Simulation summary

formula; symmetry; system; method; result
NpO12Y6; #148; 237Np Mössbauer effect; r2SCAN meta-GGA; isomer shift at Np nuclei (NpAl2 standard) -62 mm/s
RbAgNpTe3; Cmcm; 237Np Mössbauer spectrum; r2SCAN+rVV10; isomer shift at Np nuclei (NpAl2 standard) 8 mm/s
Cl3NpO; #136; 237Np Mössbauer effect; r2SCAN+rVV10; isomer shift at Np nuclei (NpAl2 standard) -31 mm/s
Cs2KNp3O12; #166; 237Np Mössbauer effect; r2SCAN meta-GGA; "isomer shift at Np nuclei (NpAl2 standard) -80 mm/s; Np quadrupole coupling constant 217.69 mm/s; principal EFG component Vzz at the Np site 111 ×10²¹ V/m²; EFG asymmetry (Np) 0.16"